First-principles data

When a scandium-for-zirconium substitution (ScZr) (site 1 of 2) in GaIr$_2$NiZn$_2$Zr$_3$ (No. 8) (1 out of 9) is calculated with vdW-DF3-opt1 (remark: doubtful: it includes the strain energy of another functional's geometry), the substitution energy E$_{sub}$ is -0.09 eV. We ran DFT-r2SCAN on Fe substituting for B in Mg3BN3 (P4/mmm) (1 in 8) (remark: doubtful) and found that its substitution energy E$_{sub}$ is 3.51 eV. When a lanthanum-for-yttrium substitution (LaY) (15-fold site) in Sb$_3$Y$_5$ (No. 193) (1 out of 20) is calculated with DFT-r2SCAN, the substitution energy E$_{sub}$ is 0.04 eV. We ran MACE-MPA-0 (machine-learned potential) on Ba substituting for Sr in Sr2CuO3 (Immm) (1 in 10) and found that its substitution energy E$_{sub}$ is 0.65 eV. We ran DFT-HSE06 on Hf substituting for Ti in TiNiAl5 (R3m) (1 in 4) (remark: doubtful: it includes the strain energy of another functional's geometry) and found that its substitution energy E$_{sub}$ is 0.38 eV. When a sulfur-for-tellurium substitution (STe) (3-fold site) in hexagonal Sb$_2$Te (1 out of 12) is calculated with rVV10, the substitution energy E$_{sub}$ is -0.20 eV. When a selenium-for-sulfur substitution (SeS) in InSY$_3$ (No. 63) (1 out of 6) is calculated with DFT-r2SCAN, the substitution energy E$_{sub}$ is 0.78 eV. When a hafnium-for-niobium substitution (HfNb) in NbSn$_4$Ti (No. 140) (1 out of 4) is calculated with DFT-PBEsol, the substitution energy E$_{sub}$ is 0.03 eV. We ran DFT-PBEsol on a selenium-for-sulfur substitution (SeS) (site 2 of 5) in In$_2$S$_5$Sn (No. 1) (1 out of 20) and found that its substitution energy E$_{sub}$ is 0.07 eV. We ran DFT-r2SCAN on P substituting for N in Zr3InN (Cmcm) (1 in 6) and found that its substitution energy E$_{sub}$ is 1.40 eV. We ran optPBE-vdW on Se substituting for Sc in rock-salt ScN (Fm-3m) (1 in 27) (remark: doubtful: it includes the strain energy of another functional's geometry) and found that its substitution energy E$_{sub}$ is 7.66 eV. When a silicon-for-antimony substitution (SiSb) in Al$_5$As$_3$NSb (No. 1) (1 out of 4) is calculated with DFT-r2SCAN (remark: doubtful: it includes the strain energy of another functional's geometry), the substitution energy E$_{sub}$ is 0.68 eV.